DFT results

Compound; Space group; Method; Result
L21 InZrAu2; -; r²SCAN; "phonon-limited resistivity at 300 K along the most conductive direction (r2SCAN) 24.03 μΩ·cm; resistivity anisotropy ρ_max/ρ_min (r2SCAN) 1; ρ_ph(77 K) from Ziman's formula with r2SCAN 5.39 μΩ·cm; phonon-limited temperature coefficient of resistivity α (r2SCAN, 300 K) 0.341 % per K; electron transport lifetime τ_tr at 300 K (Drude model, r2SCAN) 7.2 fs; intraband plasma energy at the r2SCAN level 5.31 eV"
LaAlSi2; P-3m1; r²SCAN; "phonon-limited resistivity at 300 K along the most conductive direction (r2SCAN) 20.11 μΩ·cm; resistivity anisotropy ρ_max/ρ_min (r2SCAN) 9.19; ρ_ph(77 K) from Ziman's formula with r2SCAN 3.38 μΩ·cm; phonon-limited TCR at 300 K 0.39 % per K; electron transport lifetime τ_tr at 300 K (Drude model, r2SCAN) 11.9 fs; intraband plasma energy at the r2SCAN level 3.78 eV"